Computed values

Task: estimate the r2SCAN meta-GGA result for MgFeGe2 [Cmcm].
Answer: magnetic moment per atom 0.00 μ_B/atom

Task: estimate the r2SCAN meta-GGA result for CsMnO8Tc2 [C2/m, #12].
Answer: magnetic moment per atom 0.33 μ_B/atom

Task: estimate the r2SCAN meta-GGA result for F5NbRb [C2/c, #15].
Answer: magnetic moment per atom 0.14 μ_B/atom

Q: What does r2SCAN meta-GGA give for CuNa2O8Se2 [P-1, #2]?
A: The magnetic moment per atom is 0.08 μ_B/atom.